formula & symmetry & method & energy above the convex hull [meV/atom] & cohesive energy (E$_{coh}$) [eV/atom] & theoretical density [g/cc] \\
\hline
C11H12Cl2 & P-1 & r²SCAN+rVV10 & 349 & 4.50 & 1.41 \\